trigonal K$_2$Fe$_4$O$_7$ (potassium iron oxide) in P$\bar{3}$1m, trigonal, temperature: 300, mass of: K, mass: 7.0; Boltzmann equation in the hybrid HSE06, with K's mass set to 7 (remark: without scattering by spins); lattice thermal conductivity along the b axis at 300 K from the Boltzmann transport equation in HSE06 with the atomic mass of one element changed: 5.67 W/m-K; κ$_{ph}$ parallel to c at 300 K from the Peierls–Boltzmann equation at the HSE06 level, with one element assigned a different mass: 4.16 W/m-K
manganese metagermanate ilmenite, temperature: 300, mass of: Ge, mass: 47.9; Boltzmann equation in the hybrid HSE06, with Ge's mass set to 47.9 (remark: without scattering by spins); lattice thermal conductivity along the b axis at 300 K from the Boltzmann transport equation in HSE06 with the atomic mass of one element changed: 11.28 W/m-K; κ$_{ph}$ parallel to c at 300 K from the Peierls–Boltzmann equation at the HSE06 level, with one element assigned a different mass: 8.02 W/m-K
triclinic Cu$_2$Mg(PO$_4$)$_2$ in P$\bar{1}$, triclinic, temperature: 300, mass of: Mg, mass: 63.5; Boltzmann equation in the hybrid HSE06, with Mg's mass set to 63.5 (remark: without scattering by spins); lattice thermal conductivity along the b axis at 300 K from the Boltzmann transport equation in HSE06 with the atomic mass of one element changed: 2.39 W/m-K; κ$_{ph}$ parallel to c at 300 K from the Peierls–Boltzmann equation at the HSE06 level, with one element assigned a different mass: 2.42 W/m-K
MnGa2S4 in I-4, temperature: 300, grain: 50, mass of: S, mass: 128.0; Boltzmann equation in the hybrid HSE06, with S's mass set to 128 (remark: without scattering by spins); lattice thermal conductivity along the b axis at 300 K from the Boltzmann transport equation in HSE06 with the atomic mass of one element changed: 6.58 W/m-K; κ$_{ph}$ parallel to c at 300 K from the Peierls–Boltzmann equation at the HSE06 level, with one element assigned a different mass: 8.75 W/m-K; mean LTC at 300 K and 50 nm grain size from BTE calculations with the HSE06 hybrid functional after changing one element's atomic mass: 2.85 W/m-K
Y2AuTe in Cmcm, temperature: 300, mass of: Au, mass: 89.0; Boltzmann equation in the hybrid HSE06, with Au's mass set to 89 (remark: without scattering by electrons; metallic, and in good metals electrons carry most of the heat; the lattice part leaves out scattering by electrons, so may be too high); lattice thermal conductivity along the b axis at 300 K from the Boltzmann transport equation in HSE06 with the atomic mass of one element changed: 2.39 W/m-K; κ$_{ph}$ parallel to c at 300 K from the Peierls–Boltzmann equation at the HSE06 level, with one element assigned a different mass: 7.21 W/m-K
Ni2SiO4 in Fd-3m, temperature: 300, mass of: Si, mass: 72.6; Boltzmann equation in the hybrid HSE06, with Si's mass set to 72.6 (remark: without scattering by spins); lattice thermal conductivity along the b axis at 300 K from the Boltzmann transport equation in HSE06 with the atomic mass of one element changed: 27.52 W/m-K; κ$_{ph}$ parallel to c at 300 K from the Peierls–Boltzmann equation at the HSE06 level, with one element assigned a different mass: 27.52 W/m-K
orthorhombic PtVO$_4$ (platinum vanadium oxide) in Cmmm, orthorhombic, temperature: 300, mass of: Pt, mass: 51.0; Boltzmann equation in the hybrid HSE06, with Pt's mass set to 51 (remark: without scattering by spins); lattice thermal conductivity along the b axis at 300 K from the Boltzmann transport equation in HSE06 with the atomic mass of one element changed: 29.07 W/m-K; κ$_{ph}$ parallel to c at 300 K from the Peierls–Boltzmann equation at the HSE06 level, with one element assigned a different mass: 66.83 W/m-K
orthorhombic MgFeCrO$_4$ (magnesium iron chromium oxide) in Imma, orthorhombic, temperature: 300, mass of: Fe, mass: 300.0; Boltzmann equation in the hybrid HSE06, with Fe's mass set to 300 (remark: without scattering by spins); lattice thermal conductivity along the b axis at 300 K from the Boltzmann transport equation in HSE06 with the atomic mass of one element changed: 20.08 W/m-K; κ$_{ph}$ parallel to c at 300 K from the Peierls–Boltzmann equation at the HSE06 level, with one element assigned a different mass: 18.48 W/m-K
rhombohedral lanthanum chromium borate (LaCr$_3$(BO$_3$)$_4$) in R32, rhombohedral, temperature: 300, mass of: La, mass: 45.0; Boltzmann equation in the hybrid HSE06, with La's mass set to 45 (remark: without scattering by spins); lattice thermal conductivity along the b axis at 300 K from the Boltzmann transport equation in HSE06 with the atomic mass of one element changed: 10.54 W/m-K; κ$_{ph}$ parallel to c at 300 K from the Peierls–Boltzmann equation at the HSE06 level, with one element assigned a different mass: 12.21 W/m-K
orthorhombic CoPt$_3$O$_6$ (cobalt platinum oxide) in Cmmm, orthorhombic, temperature: 300, mass of: O, mass: 64.0; Boltzmann equation in the hybrid HSE06, with O's mass set to 64 (remark: without scattering by spins); lattice thermal conductivity along the b axis at 300 K from the Boltzmann transport equation in HSE06 with the atomic mass of one element changed: 13.05 W/m-K; κ$_{ph}$ parallel to c at 300 K from the Peierls–Boltzmann equation at the HSE06 level, with one element assigned a different mass: 27.18 W/m-K
rhombohedral Mg$_2$AlCr$_3$S$_8$ (magnesium aluminum chromium sulfide) in R$\bar{3}$m, rhombohedral, temperature: 300, mass of: Al, mass: 114.8; Boltzmann equation in the hybrid HSE06, with Al's mass set to 114.8 (remark: without scattering by spins); lattice thermal conductivity along the b axis at 300 K from the Boltzmann transport equation in HSE06 with the atomic mass of one element changed: 13.63 W/m-K; κ$_{ph}$ parallel to c at 300 K from the Peierls–Boltzmann equation at the HSE06 level, with one element assigned a different mass: 13.94 W/m-K
LiCa2FeN2 in P42/mnm, temperature: 300, mass of: Li, mass: 100.0; Boltzmann equation in the hybrid HSE06, with Li's mass set to 100 (remark: without scattering by spins); lattice thermal conductivity along the b axis at 300 K from the Boltzmann transport equation in HSE06 with the atomic mass of one element changed: 5.84 W/m-K; κ$_{ph}$ parallel to c at 300 K from the Peierls–Boltzmann equation at the HSE06 level, with one element assigned a different mass: 5.08 W/m-K